DFT results

Task: estimate the r²SCAN+rVV10 on rescaled r²SCAN geometries result for a H interstitial (H_i) in titanium disilicide (TiSi2) (space group No. 63) (alternative low-energy configuration, H coordinated to 2 Si and 2 Ti, 1.56 Å from the closest Si site of the defect-free lattice) (remark: not checked against measurements).
Answer: energy relative to the most stable r2SCAN site (H with 2 Si and 2 Ti neighbors) excluding zero-point energy 0.06 eV